Calculated properties

| Compound | System | Functional | Remark | E_seg vs. substitutional solute in bulk Mo (E_seg < 0: segregation favored) [eV] |
|---|---|---|---|---|
| Al impurity at the Sigma 3 (111) symmetric tilt boundary about [1-10] in bcc Mo | substituting on the most compressed Mo site, one solute atom per 0.69 nm² | r2SCAN | this method missed its lab check | -0.17 |